Simulation summary

With LDA, we obtain for C40 VSi2 (-2% uniaxial strain along [0001]) a density of states within about 0.2 eV of the Fermi level of 0.547 states/eV per atom.
Calculations on NiPd5Si3 (I-4m2) with PBEsol yield a volume of 14.6 Å³/atom.
With optB88-vdW+U, we obtain for tetragonal CaRuAs (P4/nmm) (on the lattice of BaRuAs) a density of states within about 0.2 eV of the Fermi level of 0.678 states/eV per atom.
When unstrained Mn3Ir (L12 (AuCu3 type), Pm-3m) is measured, the density is 11070 kg/m³. Calculations on Mn3Ir (I4/mmm) (+1.2% biaxial strain in the (001) plane) with PBEsol yield a lattice constant a of 3.615 Å, a lattice constant c of 14.13 Å, a density of 12.84 g/cm³, a mean distance to the nearest neighbour of 2.512 Å, a shortest distance from Ir to its first shell of neighbours of 2.521 Å and a longest distance from Ir to its first shell of neighbours of 2.557 Å.
Calculations on rhombohedral SrPdCuZn (R3m) (on the lattice of SrNiCuZn) with TASK yield a density of states within about 0.2 eV of the Fermi level of 0.306 states/eV per atom and a mean Fermi velocity of 7.713 10⁵ m/s.
Calculations on monoclinic RbNaO6 (C2/m) with MACE-MPA-0 (machine-learned potential) (remark: doubtful: it relaxed to a cell whose proportions differ from the given one's by over 8%) yield a formation energy of -0.81 eV/atom.
With LDA, we obtain for hexagonal V4Ni3 (P6/mmm) a density of states within about 0.2 eV of the Fermi level of 1.019 states/eV per atom.
With PET-OMAD-S (machine-learned potential), we obtain for ZrMoSn2S8 (C2/m) a volume of 22.4 Å³/atom.
Calculations on orthorhombic CS2 (Cmce) with LDA (remark: doubtful: it relaxed to a cell whose proportions differ from the given one's by over 8%) yield a volume of 21.5 Å³/atom.
Calculations on orthorhombic Eu2Pd2Al (Fdd2) with PBEsol yield a formation energy of -0.76 eV/atom.
With PBEsol+DMFT, we obtain for orthorhombic Co2PtCu (Pmmm) a largest lasting moment of a d shell in the paramagnet of 1.251 μB, a largest instantaneous moment of a d shell of 1.755 μB and a mass enhancement of the quasiparticles of 3.238.
Calculations on hexagonal BaPd3Ni2 (P6/mmm) with PBEsol yield a formation energy of -0.18 eV/atom.
With LDA, we obtain for rhombohedral SrPdSb2O6 (R3) a theoretical smallest direct gap of 0.565 eV.
Calculations on cubic NbC (+1.6% biaxial strain in the (110) plane, other dimensions held) with PBEsol yield a density of states within about 0.2 eV of the Fermi level of 0.373 states/eV per atom, a mean Fermi velocity of 7.913 10⁵ m/s, an energy relative to the unstrained cell of 13.07 meV/atom and a mean in-plane stress, positive in tension of 11.51 GPa.
Calculations on tetragonal FePtZnCu (I-4m2) with vdW-DF2 yield a density of states within about 0.2 eV of the Fermi level of 0.529 states/eV per atom, a mean Fermi velocity of 3.961 10⁵ m/s, a spin polarisation near the Fermi level of -35.77 % and a largest spin moment on one atom of 2.759 μB.
Calculations on orthorhombic Hf2TiN (Cmmm) with r2SCAN yield a density of states within about 0.2 eV of the Fermi level of 0.582 states/eV per atom and a mean Fermi velocity of 3.326 10⁵ m/s.
With r2SCAN+rVV10, we obtain for Mn4ZrFe5 (P4/mmm) (at 6 GPa) a net magnetic moment of 1.53 μB/atom.
With PBEsol, we obtain for orthorhombic FePtO3 (Cmmm) a formation energy of -0.80 eV/atom.
Calculations on Pt4CuZn3 (I4/mmm) with PET-OMat-S (machine-learned potential) yield a bulk modulus of 176 GPa.
Calculations on hexagonal MgPbSSe (P-6m2) (+0.8% biaxial strain in the (0001) plane) with PET-MAD-S 1.6+D3(BJ) (machine-learned potential) yield an energy relative to the unstrained cell of 1.019 meV/atom and a mean in-plane stress, positive in tension of 0.876 GPa.
With r2SCAN, we obtain for rhombohedral Ta5Al2C3 (R-3m) a density of states within about 0.2 eV of the Fermi level of 0.174 states/eV per atom.
Calculations on Co2VSi2 (I4/mmm) (on the lattice of Co2ZrSi2) with r2SCAN yield a transverse speed of sound in a polycrystal of 3.217 km/s and an elastic Debye temperature of 452.1 K.
Calculations on monoclinic CuInSeS (Cc) (P1 order with 67% unlike pairs) with HISS (remark: doubtful: it includes the strain energy of another functional's geometry) yield an energy relative to the Cc order of 0.054 meV/atom.
With TPSSh, we obtain for cubic BeHg3S4 (P-43m) a theoretical smallest direct gap of 1.268 eV.